Computed values

F5PdRb2 (P4/mmm) / SevenNet-l3i5 (machine-learned potential) / elastic constant C44: 5.25 GPa / Poisson's ratio (Hill average): 0.307 / longitudinal speed of sound in a polycrystal: 2.849 km/s / transverse speed of sound in a polycrystal: 1.504 km/s / elastic Debye temperature: 182.2 K